Calculated properties

- Ge at the Σ3 (112)[1-10] symmetric tilt grain boundary of bcc Mo, substitutional at a Mo site 1.4 Å from the GB plane, one solute per 0.73 nm²: r²SCAN (remark: this method missed its lab check) ΔE_seg (bulk Mo substitutional reference, negative = exothermic segregation) -0.26 eV